| Compound | Symmetry | Method | Density of states within about 0.2 eV of the Fermi level [states/eV per atom] |
|---|---|---|---|
| HfNbS2Te2 | P3m1 | rVV10 | 0.642 |